First-principles data

Crystal; System; Functional; Remark; Result
Al2O3 layer on the 4H-SiC(0001) surface; "Al atom (bonded to 1 O at 1.82 Å, 1 C at 2.04 Å and 2 Al at 2.49 to 2.52 Å; 1.2 Å from the defect's centre; 1.2 Å into the amorphous Al2O3 from the interface at the C face (000-1) of 4H-SiC) at an O vacancy (charge -2; 1.8 Å into the amorphous Al2O3 from the interface at the C face (000-1) of 4H-SiC) in a stack"; PBEsol ΔSCF on HSE06 geometries; "atoms' shifts narrowly missed their lab check; one small model of the interface; the frozen core made Al's shifts 12% off in test molecules"; "core-level Al 2p binding-energy shift (relative to the same atom without the defect) -3.02 eV; initial-state part of the Al 2p shift (relative to the same atom without the defect) -2.26 eV; final-state (screening) part of the Al 2p shift (relative to the same atom without the defect) -0.76 eV"
zinc-blende-type AlN alloyed with Mg and Ge at cation fractions of 8.33% and 8.33%, respectively; relaxed lattice parameters and positions (zero stress), one Al40Mg4Ge4N48 SQS, no configurational averaging; r2SCAN+rVV10; -; "effective coordination number of N 3.9; mean bond length of N 1.897 Å"